Simulation summary

Calculations on Al₃Y₂BN₆ (R3) with SCAN+rVV10 (remark: doubtful) yield a hole mass (harmonic mean over directions) of 1.051 m_e.
With r2SCAN+rVV10, we obtain for Li₂RbBrCl₂ (Immm) (-0.8% uniaxial strain along [010]) (remark: doubtful) a hole mass (harmonic mean over directions) of 1.464 m_e.
With DFT (LDA), we obtain for C₁₉H₁₄F₆N₂ (P1̄) (at 1.5 GPa) a hole mass (harmonic mean over directions) of 2.837 m_e.
With DFT-r2SCAN, we obtain for Pb7S2Se2Te3 (C2/m) a hole mass (harmonic mean over directions) of 0.135 m_e.